Calculated properties

amorphous HfO2 with 6.7 OH per nm², tetrakis(tert-butoxo)hafnium adsorbed on a full inhibitor layer of acetylacetone (enol) (bound by Hacac + OH* → C5H7O2* + H2O; 3.3 per nm²), 1.19 nm² cell, gas at 10 Pa by transition-state theory on optB88-vdW//r2SCAN+rVV10 (remark: not checked against measurements; crowded by its periodic images; one patch of a glass that a learned potential made; with estimated vibrations) => log₁₀ of the equilibrium fractional surface coverage of the undissociated molecule at 250 °C, reactions excluded -3.8
polar orthorhombic HfO<sub>2</sub> (space group 29) with a cation-site Si fraction of 6.25%, (111) film, +2% epitaxial strain, one Hf<sub>30</sub>Si<sub>2</sub>O<sub>64</sub> SQS supercell by r2SCAN+rVV10 (remark: the polar phase is strongly distorted) => ECN(Si) 5.0, average first-shell bond length of Si 1.784 Å, ECN(Hf) 6.3, average first-shell bond length of Hf 2.116 Å, ECN(O) 3.0, average first-shell bond length of O 2.079 Å
conversion of Ta(NH<sub>3</sub>)F<sub>4</sub>* to Ta(NH<sub>2</sub>)(HF)F<sub>3</sub>* on N-terminated ε-TaN(10-11) by optB88-vdW//rev-vdW-DF2 (remark: the same calculation in rev-vdW-DF2 missed its lab check; only an estimate, as no saddle converged) => E<sub>TS</sub> − E<sub>IS</sub>, with the adsorbed reactant as initial state 2.30 eV
the aqueous cleavage of the Si-O bond of Si(CH2SiH3)(OH)2-OSiH3 (a cluster model of a low-k film or a silane's monolayer) by water, 3 further explicit waters, in pure water, associative path by ωB97M-V/SMD//B3LYP-D4 (remark: this method missed its lab check; the change with temperature is unreliable) => ΔG‡ at 80 °C (maximum rise in G from the reactants or any prior minimum) 113.1 kJ mol⁻¹, per-bond log10 TST rate (rate in s⁻¹) in water alone at T = 80 °C -3.9, ΔG‡ at 160 °C (maximum rise in G from the reactants or any prior minimum) 129.4 kJ mol⁻¹, per-bond log10 TST rate (rate in s⁻¹) in water alone at T = 160 °C -2.6
O-deficient, In-doped monoclinic HfO<sub>2</sub> (P21/c), 12.5% of cation sites holding In and 3.12% of O sites empty for charge neutrality, zero external stress, random alloy modelled by one Hf<sub>28</sub>In<sub>4</sub>O<sub>62</sub> SQS by HSE06 hybrid DFT (remark: not checked against measurements) => pseudocubic lattice parameter, shortest axis 5.155 Å, second-longest pseudocubic lattice parameter 5.167 Å, maximum pseudocubic lattice parameter 5.318 Å
otherwise clean Si(001)-2×1 with one C atom in the nearest like top site not bonded to the site, reaction SiH2* → SiH* + H* (decomposition of an adsorbed fragment; the group's H moves to a surface Si atom that is two bonds from its site) bridging the two atoms of one dimer (Si and Si), surface cell area 2.36 nm² by transition-state theory on HSE06-D3(BJ)//r2SCAN+rVV10 (remark: r2SCAN+rVV10 missed its lab check on barriers; the path was followed in a higher electronic state) => log10(k/s⁻¹) at 400 °C 4.3, log10(k/s⁻¹) at 600 °C 6.3, log10(k/s⁻¹) at 800 °C 7.5, log10(k/s⁻¹) at 1000 °C 8.4
a-Si<sub>3</sub>N<sub>4</sub> slab terminated by NH<sub>2</sub> (4.3 nm⁻²) and NH (4.3 nm⁻²), reaction [C5H7O2]* + Mo(NtBu)2(NMe2)2 → NMe2* + [C5H7O2]Mo(NtBu)2(NMe2) (Mo(NtBu)2(NMe2)2 = bis(tert-butylimido)bis(dimethylamido)molybdenum) at a full inhibitor layer of acetylacetone (enol) (bound by Hacac + NH2* → C5H7O2* + NH3; 3.4 per nm²), A = 1.16 nm², P = 10 Pa by transition-state theory on rev-vdW-DF2//r2SCAN+rVV10 (remark: not checked against measurements; from a constrained structure, not a true saddle; its edge-sharing tetrahedra may be unusually reactive; one patch of a glass that a learned potential made; the slab has a lower form; with estimated vibrations) => log10 of the reaction probability per impingement at T = 250 °C -57.4
Al at the coincidence boundary between Mo (001) and TiN (001), one solute per 0.79 nm² of interface, lattice-matched at 8:9 surface cells with a 45° twist, mismatch strain of -0.7% and -0.7% taken up by TiN by RPBE (remark: the same calculation in r2SCAN missed its lab check; an idealized interface, with no sites tried inside the TiN) => Rice-Wang change in work of separation per solute atom, solute on the TiN fracture surface (negative if embrittling) 2.59 eV
gas-phase dissociative ionization e⁻ + AuMe(PH3) → AuMe⁺ + PH3 + 2 e⁻ by B2GP-PLYP-D3(BJ)//ωB97X-D3(BJ) (remark: not checked against measurements) => E<sub>th</sub> (thermochemical, 0 K) 10.98 eV
gaseous SiOCl(OH), name: chloro(hydroxo)oxosilicon by ωB97M-V without VV10//ωB97X-D3(BJ) => permanent dipole moment (PDM) 2.97 D
amorphous Al<sub>2</sub>O<sub>3</sub> surface with an OH density of 7.2 nm⁻², reaction [C6H5N]H* + Mo(NMe2)4 → [C6H5N]Mo(NMe2)3* + HNMe2 (Mo(NMe2)4 = tetrakis(dimethylamido)molybdenum) at a full inhibitor layer of aniline (bound by aniline + OH* → C6H6N* + H2O; 4.5 per nm²), A = 1.11 nm², P = 10 Pa by transition-state theory on r2SCAN+rVV10 (remark: not checked against measurements; from a constrained structure, not a true saddle; one patch of a glass that a learned potential made; the slab has a lower form; with estimated vibrations) => E<sub>a</sub>(from adsorbed state, 250 °C) in the Arrhenius rate law 5.89 eV, log10(ν / s⁻¹) of the reaction out of the adsorbed state at 250 °C 9.4, log k (base 10, k in s⁻¹) for the surface reaction from the adsorbed state at 250 °C -47.4, log10 of the reaction probability per impingement at T = 250 °C -60.7
amorphous-phase InGaZnO<sub>4</sub>, O atom (bonded to 1 Ga and 3 Zn; 2.74 Å from the defect) at an O vacancy holding one H (charge +1; as H on metal; the missing O was bonded to 1 In, 1 Ga and 1 Zn; nearest metals Ga at 1.7 Å, Zn at 2.1 Å, In at 2.3 Å, Zn at 2.8 Å and Zn at 3.0 Å) by LAK on r2SCAN geometries (remark: such values missed their lab check; a learned potential made the glass) => nuclear quadrupole coupling constant C_Q of ¹⁷O -2.62 MHz
clean Si(001)-2×1, reaction SiH2(g) → SiH2* (addition to dangling bonds; the Si atom bridges the two sites) at neighbouring atoms of two dimers in one row (bare Si and bare Si), 2.36 nm² cell by transition-state theory on RPBE//r2SCAN+rVV10 (remark: r2SCAN+rVV10 missed its lab check on barriers; a lower path may exist; a state with two lone dangling bonds may have a lower, spin-polarized form) => log10[k(400 °C)/s⁻¹], starting from the adsorbed state 5.2, log10[k(600 °C)/s⁻¹], starting from the adsorbed state 7.0, log10[k(800 °C)/s⁻¹], starting from the adsorbed state 8.1, log10[k(1000 °C)/s⁻¹], starting from the adsorbed state 8.9
W (110), bare, MoOCl4 adsorbed on a full inhibitor layer of pyridine (bound by pyridine → C5H4N* + ½ H2; 4.7 per nm²), 1.48 nm² surface unit cell by r2SCAN+rVV10 (remark: the adsorbed precursor is ionized, so this holds only at about one per cell) => nearest-neighbour distance from the molecule's Cl to inhibitor H 2.66 Å, height of the precursor's Mo relative to the undisturbed layer's topmost non-H atom 2.1 Å, q<sub>Bader</sub> of the adsorbed molecule -0.92 e
gas-phase ion-pair formation e⁻ + MoO2Cl(NEt2) → MoO2(NEt2)⁺ + Cl⁻ + e⁻ by r2SCAN-D4//ωB97X-D3(BJ) (remark: not checked against measurements) => E<sub>th</sub> (thermochemical, 0 K) 8.58 eV
gaseous Co(CO)⁺, cation of: carbonylcobalt by ωB97M-V//ωB97X-D3(BJ) => spin degeneracy of the electronic ground state 3